First-principles data

## CaHN (#62)
PET-MAD-S 1.6 (machine-learned potential) results
shear modulus (Hill average): 42.07 GPa
Young's modulus (Hill average): 101.5 GPa
Poisson's ratio (Hill average): 0.206
longitudinal speed of sound in a polycrystal: 6.492 km/s
transverse speed of sound in a polycrystal: 3.950 km/s
elastic Debye temperature: 578.8 K

## Mg4Al (Immm)
SevenNet-l3i5 (machine-learned potential) results
shear modulus (Hill average): 9.19 GPa
Young's modulus (Hill average): 25.63 GPa
Poisson's ratio (Hill average): 0.395
longitudinal speed of sound in a polycrystal: 5.245 km/s
transverse speed of sound in a polycrystal: 2.185 km/s
elastic Debye temperature: 264.9 K

## K2AuBr4 (#123)
MACE-MPA-0 (machine-learned potential) results
shear modulus (Hill average): 5.15 GPa
Young's modulus (Hill average): 13.21 GPa
elastic constant C11: 22.47 GPa
elastic constant C12: 2.85 GPa
elastic constant C13: 5.69 GPa
elastic constant C33: 17.96 GPa

## Pd5Au2Cu (#139)
SevenNet-0 (machine-learned potential) results
shear modulus (Hill average): 38.23 GPa
Young's modulus (Hill average): 106.4 GPa
elastic constant C11: 217.9 GPa
elastic constant C12: 114.4 GPa
elastic constant C13: 153.7 GPa
elastic constant C33: 193.9 GPa

## InGa3Te2S2 (#156)
PET-OMat-S+D3(BJ) (machine-learned potential) results
shear modulus (Hill average): 6.34 GPa
Young's modulus (Hill average): 17.58 GPa
elastic constant C11: 57.77 GPa
elastic constant C12: 24.53 GPa
elastic constant C13: 12.44 GPa
elastic constant C33: 33.01 GPa

## ZrTi3Mo6Cr2 (#160)
MACE-MPA-0 (machine-learned potential) results
shear modulus (Hill average): 65.03 GPa
Young's modulus (Hill average): 174.1 GPa
elastic constant C11: 303.2 GPa
elastic constant C12: 147.3 GPa
elastic constant C13: 121.2 GPa
elastic constant C33: 247.4 GPa

## InGaB3P5 (#8)
MACE-MPA-0 (machine-learned potential) results
shear modulus (Hill average): 44.71 GPa
Young's modulus (Hill average): 115.8 GPa
Poisson's ratio (Hill average): 0.295
Vickers hardness (empirical estimate): 6.752 GPa
longitudinal speed of sound in a polycrystal: 6.199 km/s
transverse speed of sound in a polycrystal: 3.343 km/s

## Cd5SSe4 (R3m)
Stillinger-Weber (force field) results
shear modulus (Hill average): 32.99 GPa
Young's modulus (Hill average): 82.48 GPa
elastic constant C11: 101.7 GPa
elastic constant C12: 33.40 GPa
elastic constant C13: 29.87 GPa
elastic constant C33: 105.2 GPa

## Y4SiGe3O14 (#6)
PBEsol results
shear modulus (Hill average): 51.89 GPa
Young's modulus (Hill average): 132.9 GPa
highest zone-centre vibration of the computed cell: 944.6 cm⁻¹
energy of mixing from Y2Si2O7 and Y2Ge2O7 in the P21/m structure: 1.756 meV/atom
Poisson's ratio (Hill average): 0.281
longitudinal speed of sound in a polycrystal: 6.040 km/s

## LaPd5P (#123)
PET-OMat-S (machine-learned potential) results
shear modulus (Hill average): 35.09 GPa
Young's modulus (Hill average): 95.92 GPa
elastic constant C11: 162.1 GPa
elastic constant C12: 118.5 GPa
elastic constant C13: 85.18 GPa
elastic constant C33: 178.2 GPa

## Cs2AcLaSe4 (#10)
PBEsol results
shear modulus (Hill average): 18.01 GPa
Young's modulus (Hill average): 45.77 GPa
highest zone-centre vibration of the computed cell: 149.6 cm⁻¹
Poisson's ratio (Hill average): 0.271
longitudinal speed of sound in a polycrystal: 3.244 km/s
transverse speed of sound in a polycrystal: 1.819 km/s

## In2Al3As3Bi2 (Imm2)
SevenNet-0 (machine-learned potential) results
shear modulus (Hill average): 13.98 GPa
Young's modulus (Hill average): 38.19 GPa
Poisson's ratio (Hill average): 0.366
longitudinal speed of sound in a polycrystal: 3.496 km/s
transverse speed of sound in a polycrystal: 1.608 km/s
elastic Debye temperature: 175.0 K

## AgIn2SbS2 (#119)
PBEsol results
shear modulus (Hill average): 16.06 GPa
Young's modulus (Hill average): 43.89 GPa
elastic constant C11: 88.63 GPa
elastic constant C12: 33.42 GPa
elastic constant C13: 46.93 GPa
elastic constant C33: 62.23 GPa

## Y4S2TeSeH4 (#12)
PET-OMAD-S (machine-learned potential) results
shear modulus (Hill average): 81.10 GPa
Young's modulus (Hill average): 185.8 GPa
Poisson's ratio (Hill average): 0.145
longitudinal speed of sound in a polycrystal: 5.978 km/s
transverse speed of sound in a polycrystal: 3.851 km/s
elastic Debye temperature: 500.0 K

## ordered Hg0.8Cd0.2S (#119)
PBEsol results
shear modulus (Hill average): 16.05 GPa
Young's modulus (Hill average): 44.23 GPa
elastic constant C11: 88.44 GPa
elastic constant C12: 38.90 GPa
elastic constant C13: 54.70 GPa
elastic constant C33: 71.02 GPa

## Ti2Ir2BiSb (#115)
PET-OMAD-S (machine-learned potential) results
shear modulus (Hill average): 43.42 GPa
Young's modulus (Hill average): 119.3 GPa
elastic constant C11: 223.9 GPa
elastic constant C12: 127.2 GPa
elastic constant C13: 128.8 GPa
elastic constant C33: 206.3 GPa

## YAl2CNO (R-3m)
PBEsol results
shear modulus (Hill average): 115.7 GPa
Young's modulus (Hill average): 283.4 GPa
elastic constant C11: 332.3 GPa
elastic constant C12: 91.58 GPa
elastic constant C13: 108.2 GPa

## Rh2Ni3 (#71)
SevenNet-l3i5 (machine-learned potential) results
shear modulus (Hill average): 77.34 GPa
Young's modulus (Hill average): 208.4 GPa
Poisson's ratio (Hill average): 0.347
longitudinal speed of sound in a polycrystal: 5.690 km/s
transverse speed of sound in a polycrystal: 2.751 km/s
elastic Debye temperature: 397.6 K

## RuFeO3 (Amm2)
SevenNet-0 (machine-learned potential) results
remark: not the ground state; doubtful: it relaxed to a cell whose proportions differ from the given one's by over 8%
shear modulus (Hill average): 17.45 GPa
Young's modulus (Hill average): 50.00 GPa
Poisson's ratio (Hill average): 0.433
longitudinal speed of sound in a polycrystal: 5.261 km/s
transverse speed of sound in a polycrystal: 1.812 km/s
elastic Debye temperature: 262.2 K

## NaLi2Sb (#160)
PBEsol results
shear modulus (Hill average): 14.00 GPa
Young's modulus (Hill average): 33.57 GPa
elastic constant C11: 66.29 GPa
elastic constant C12: 11.83 GPa
elastic constant C13: 2.45 GPa

## CdPb2S3 (Immm)
MACE-MPA-0 (machine-learned potential) results
shear modulus (Hill average): 16.30 GPa
Young's modulus (Hill average): 44.29 GPa
Poisson's ratio (Hill average): 0.359
longitudinal speed of sound in a polycrystal: 3.276 km/s
transverse speed of sound in a polycrystal: 1.536 km/s
elastic Debye temperature: 176.2 K

## Mg2Cd3S4Se (#160)
MACE-MPA-0 (machine-learned potential) results
shear modulus (Hill average): 15.09 GPa
Young's modulus (Hill average): 41.12 GPa
elastic constant C11: 76.68 GPa
elastic constant C12: 39.70 GPa
elastic constant C13: 33.56 GPa
elastic constant C33: 83.09 GPa

## V2Ru3 (I4/mmm)
PET-OMat-S (machine-learned potential) results
shear modulus (Hill average): 90.12 GPa
Young's modulus (Hill average): 239.2 GPa
elastic constant C11: 366.3 GPa
elastic constant C12: 173.5 GPa
elastic constant C13: 169.4 GPa
elastic constant C33: 323.8 GPa

## In6P3Sb2As (#12)
PET-OMat-S (machine-learned potential) results
shear modulus (Hill average): 23.12 GPa
Young's modulus (Hill average): 61.03 GPa
highest zone-centre vibration of the computed cell: 221.3 cm⁻¹
energy of mixing from In2PSb and In2PAs in the C2/m structure: 9.050 meV/atom
Poisson's ratio (Hill average): 0.320
longitudinal speed of sound in a polycrystal: 3.723 km/s